When orthorhombic HfRuTaO<sub>7</sub> (Pna2<sub>1</sub>) is calculated with r2SCAN+rVV10, the maximum atomic magnetic moment μ<sub>max</sub> is 1.11 μ_B, the saturation magnetisation μ_0M_s is 0.00 T and the FM stabilisation energy against the most favourable competing order is -234 meV per magnetic atom.

We ran r2SCAN+rVV10 on trigonal Bi<sub>4</sub>Te<sub>5</sub> (P-3m1) and found that its atomic volume is 35.0 Å³/atom.

When trigonal Al<sub>2</sub>ZrS<sub>5</sub> (P3m1) is calculated with r2SCAN+rVV10, the total magnetic moment per atom is 0.00 μB per atom.

We ran HSE06 on orthorhombic BaC<sub>2</sub> (Cmce) and found that its calculated minimum direct energy gap is 3.52 eV.